Computed values

1. C6H16O14 (P-1), at 2 GPa: HSE06+D3 theoretical lowest direct band-gap energy E_dir 7.341 eV
2. La3Al15Ge5O37 (#9): HISS theoretical lowest direct band-gap energy E_dir 5.090 eV
3. Cs2CaClI3 (Immm): DFT-LDA theoretical lowest direct band-gap energy E_dir 3.767 eV
4. Cs3RbK2As2 (#156): HSE06 hybrid DFT theoretical lowest direct band-gap energy E_dir 0.716 eV
5. tetragonal BiOBr (P4/nmm), -4.5% biaxial strain in the (001) plane: PBEsol+D3(BJ) theoretical lowest direct band-gap energy E_dir 3.139 eV; vs experiment: unstrained BiOBr (P4/nmm): smallest direct gap = 3.0 eV (293 K, optical absorption)
6. krypton (Kr) (#229), at 2 GPa: rVV10 theoretical lowest direct band-gap energy E_dir 6.934 eV; vs experiment: Kr (solid, Fm-3m) at ambient pressure: band gap = 11.7 eV (20 K, optical absorption)
7. Rb2O8IBr (I-4m2), at 10 GPa: SG4 theoretical lowest direct band-gap energy E_dir 2.364 eV
8. HfSnO4 (#115): PBE0 theoretical lowest direct band-gap energy E_dir 4.249 eV
9. PbZn4Se5 (#119): PBE0 theoretical lowest direct band-gap energy E_dir 2.616 eV
10. cadmium selenide (CdSe) (#136), +4.5% (100) biaxial strain, out-of-plane dimension fixed: PBE0 theoretical lowest direct band-gap energy E_dir 1.803 eV; vs experiment: unstrained CdSe (P63mc): band gap = 1.7 eV (bulk)
11. Y2Ga4AlBN8 (Amm2): r2SCAN50 theoretical lowest direct band-gap energy E_dir 5.615 eV, median energy of optical excitations 10.83 eV
12. thoreaulite (Ta2SnO6), uniaxial [010] strain of +2%: HSE06 hybrid DFT theoretical lowest direct band-gap energy E_dir 3.188 eV, total energy per atom referenced to zero strain 2.540 meV per atom, uniaxial stress (+ tensile, − compressive) 3.153 GPa
13. SrPb4Se4S (Immm), -3% biaxial strain in the (100) plane: r2SCAN meta-GGA theoretical lowest direct band-gap energy E_dir 0.929 eV
14. Cs2SnClBr5 (I4mm): TPSSh theoretical lowest direct band-gap energy E_dir 2.638 eV
15. Ca2CdO3 (#164), at the lattice parameters of Ca2MgO3: DD-PBE0 theoretical lowest direct band-gap energy E_dir 5.388 eV
16. tetragonal calcium titanate (#140): DFT (PBEsol) theoretical lowest direct band-gap energy E_dir 2.340 eV; vs experiment: CaTiO3 (orthorhombic perovskite, Pnma): smallest direct gap = 3.5 eV (Gamma-Gamma, approximate)
17. C10H4N2S2 (P-1): DFT-LDA theoretical lowest direct band-gap energy E_dir 2.225 eV
18. CsCdAs3O6 (#146): r2SCAN meta-GGA theoretical lowest direct band-gap energy E_dir 3.194 eV
19. Lu2SSe2 (#71), +2% axial strain along [001] at fixed cross-section: r2SCAN meta-GGA theoretical lowest direct band-gap energy E_dir 1.828 eV
20. potassium thioarsenate (K3AsS4) (#217), at the lattice parameters of Rb3AsS4: r2SCAN meta-GGA theoretical lowest direct band-gap energy E_dir 2.558 eV
21. Mg5ZnS4TeSe (#6): HSE06 hybrid DFT theoretical lowest direct band-gap energy E_dir 2.394 eV
22. Rb2LaReN4 (I-4), at 0.5 GPa: HSE06 hybrid DFT theoretical lowest direct band-gap energy E_dir 2.957 eV
23. Sr3Pb3N2Bi2 (#164), at 2 GPa: B3LYP (remark: doubtful) theoretical lowest direct band-gap energy E_dir 0.637 eV
24. Bi3SbS3 (#11), +2% (100) biaxial strain, out-of-plane dimension fixed: revM06 theoretical lowest direct band-gap energy E_dir 2.333 eV